K4Se3S (space group P3m1) by hybrid DFT (HSE06) (remark: doubtful: it includes the strain energy of another functional's geometry) -> alloy formation enthalpy from the P63/mmc parent compounds KS and KSe 6.151 meV atom⁻¹